LaO3Y (space group R-3) / DD-PBE0 / calculated min. direct gap 6.465 eV
MgO3Si (space group C2/m) / RS-DDH / calculated min. direct gap 8.486 eV [measured: MgO3Si (enstatite, Pbca): band gap 8.8 eV (300 K, normal-incidence specular reflectance)]